Calculated properties

With r²SCAN with HSE06 band edges, we obtain for Al at the Ge position in thortveitite-type Sc$_{2}$Ge$_{2}$O$_{7}$ (remark: further charges may be stable; The perfect crystal gains by a distortion that a defect or a carrier set off in another calculation, so it is probably unstable at 0 K, and these numbers are for the undistorted form) an average vibrational quantum for electron capture by a centre of charge 0 of 56 meV.